{"compound": "Mo3S4Se2", "system": "Cl substituting for S (site 3 of 4) in a sheet, 1 in 12", "method": "PBE0@PBE", "remark": "doubtful", "conduction band minimum below the vacuum level [eV]": 3.27}
{"compound": "B2CSe", "system": "sheet", "method": "revTPSS", "remark": "doubtful", "conduction band minimum below the vacuum level [eV]": 3.28}
{"compound": "AlGa3As4", "space_group": "#8", "system": "(010) slab, thickness t = 9.9 Å", "method": "PBEsol", "conduction band minimum below the vacuum level [eV]": 3.83}
{"compound": "scandium mononitride", "system": "(001) film, ~14 Å thick, outermost Sc replaced by In", "method": "r²SCAN", "conduction band minimum below the vacuum level [eV]": 3.46}
{"compound": "TlSbPBr", "space_group": "#160", "system": "(11-20) slab, thickness t = 7.9 Å", "method": "PBEsol", "conduction band minimum below the vacuum level [eV]": 3.19}
{"compound": "W2SSe3", "space_group": "#12", "system": "sheet, thickness of 2 layers", "method": "r2SCAN+D3(BJ)", "conduction band minimum below the vacuum level [eV]": 3.92}
{"compound": "2H-WSSe", "system": "sheet, 1-layer", "method": "r2SCAN+D3(BJ)", "remark": "doubtful", "conduction band minimum below the vacuum level [eV]": 3.43}
{"compound": "InGaP2", "space_group": "#31", "system": "(100) slab, thickness t = 8.1 Å", "method": "PBE", "conduction band minimum below the vacuum level [eV]": 3.74}
{"compound": "Ge2AsP", "space_group": "#8", "system": "sheet, 1-layer", "method": "PBE+D3(BJ)", "conduction band minimum below the vacuum level [eV]": 3.84}
{"compound": "SnPt2S2TeSe3", "system": "sheet", "method": "HSE06", "remark": "doubtful", "conduction band minimum below the vacuum level [eV]": 3.98}
{"compound": "alpha-NaVO3", "space_group": "C2/c", "system": "(001) surface, 8.3 Å film", "method": "PBE", "conduction band minimum below the vacuum level [eV]": 3.97}
{"compound": "3C-SiC", "space_group": "F-43m", "system": "(110) surface, 13.9 Å film, hydrogen-capped", "method": "LDA", "conduction band minimum below the vacuum level [eV]": 3.62}
{"compound": "magnesium phosphide", "space_group": "#164", "system": "(11-20) slab, thickness t = 10.3 Å", "method": "PBE", "conduction band minimum below the vacuum level [eV]": 3.52}
{"compound": "Na6SbBi", "space_group": "#187", "system": "(11-20) slab, thickness t = 13.6 Å", "method": "PBE+D3", "conduction band minimum below the vacuum level [eV]": 3.04}
{"compound": "P-gold monobromide", "system": "sheet, thickness of 3 layers", "method": "LDA", "conduction band minimum below the vacuum level [eV]": 3.99}
{"compound": "HfZrO4", "space_group": "Pmmn", "system": "(010) surface, 5.4 Å film", "method": "PBE", "conduction band minimum below the vacuum level [eV]": 2.24}
{"compound": "BaSrPI", "space_group": "#160", "system": "(11-20) slab, thickness t = 9.2 Å", "method": "PBEsol", "conduction band minimum below the vacuum level [eV]": 1.97}
{"compound": "zinc-blende GaAs", "space_group": "F-43m", "system": "(110) surface, 14.3 Å film", "method": "PBE", "conduction band minimum below the vacuum level [eV]": 4.13, "experiment": "electron affinity 4.07 eV (single crystal, (110) face, photoelectric threshold minus gap)"}
{"compound": "SnSb2Te4", "space_group": "#166", "system": "sheet, thickness of 2 layers", "method": "LDA", "conduction band minimum below the vacuum level [eV]": 4.45}
{"compound": "InAlPAs", "space_group": "#160", "system": "(11-20) slab, thickness t = 4.1 Å", "method": "PBEsol", "conduction band minimum below the vacuum level [eV]": 3.73}
{"compound": "In5P3As2", "space_group": "I-4m2", "system": "(100) surface, 8.6 Å film", "method": "PBE", "conduction band minimum below the vacuum level [eV]": 4.08}
{"compound": "ScAlN2", "space_group": "#160", "system": "(11-20) slab, thickness t = 6.6 Å", "method": "BLYP", "conduction band minimum below the vacuum level [eV]": 2.15}
{"compound": "LiInAsCl", "space_group": "#160", "system": "(11-20) slab, thickness t = 4.2 Å", "method": "SCAN", "conduction band minimum below the vacuum level [eV]": 3.20}
{"compound": "InGaSeTe", "system": "neutral selenium-on-tellurium antisite defect in a sheet, 36-atom supercell", "method": "PBE0@PBE", "remark": "doubtful", "conduction band minimum below the vacuum level [eV]": 3.63}